Simulation summary

Compound	Space group	Method	Result
triclinic vanadium fluorophosphate (V(PO4)F)	P-1, no. 2	r2SCAN+U	fluorine 2p occupation number per atom 5.4; occupied F 2p band center relative to the valence band maximum -3.97 eV
AgCoF5	C2/m	r2SCAN+U	silver 4d occupation number per atom 9.3; occupied Ag 4d band center relative to the valence band maximum -2.26 eV; cobalt 3d occupation number per atom 6.6; occupied Co 3d band center relative to the valence band maximum -5.04 eV; fluorine 2p occupation number per atom 5.7; occupied F 2p band center relative to the valence band maximum -3.17 eV
BaMg3Zn2	P6/mmm	r²SCAN	barium 5p occupation number per atom 6.0; occupied Ba 5p band center relative to the Fermi level -13.78 eV; zinc 3d occupation number per atom 10; occupied Zn 3d band center relative to the Fermi level -7.39 eV
orthorhombic Sc2ZrCu4Ge4	Immm, no. 71	r²SCAN	scandium 3d occupation number per atom 1.9; occupied Sc 3d band center relative to the Fermi level -2.48 eV; zirconium 4d occupation number per atom 3.1; occupied Zr 4d band center relative to the Fermi level -2.57 eV; copper 3d occupation number per atom 9.7; occupied Cu 3d band center relative to the Fermi level -3.87 eV
orthorhombic Mn2Pd5In	Pbam, no. 55	r²SCAN	manganese 3d occupation number per atom 5.4; occupied Mn 3d band center relative to the Fermi level -3.25 eV; palladium 4d occupation number per atom 9.4; occupied Pd 4d band center relative to the Fermi level -2.98 eV; indium 5s occupation number per atom 1.2; occupied In 5s band center relative to the Fermi level -6.59 eV
tetragonal SrNiIrSi2	I-4m2, no. 119	r²SCAN	nickel 3d occupation number per atom 8.9; occupied Ni 3d band center relative to the Fermi level -2.53 eV; iridium 5d occupation number per atom 8.2; occupied Ir 5d band center relative to the Fermi level -3.71 eV; silicon 3p occupation number per atom 3.1; occupied Si 3p band center relative to the Fermi level -3.70 eV
Ag2MgSiSe4	I-42m	r2SCAN+rVV10	silver 4d occupation number per atom 9.9; occupied Ag 4d band center relative to the valence band maximum -3.30 eV; silicon 3p occupation number per atom 2.2; selenium 4p occupation number per atom 4.9; occupied Se 4p band center relative to the valence band maximum -2.97 eV
NiAs-type titanium monoarsenide	-	r²SCAN	titanium 3d occupation number per atom 2.9; occupied Ti 3d band center relative to the Fermi level -2.44 eV; arsenic 4s occupation number per atom 1.6; occupied As 4s band center relative to the Fermi level -11.57 eV; arsenic 4p occupation number per atom 3.9; occupied As 4p band center relative to the Fermi level -3.63 eV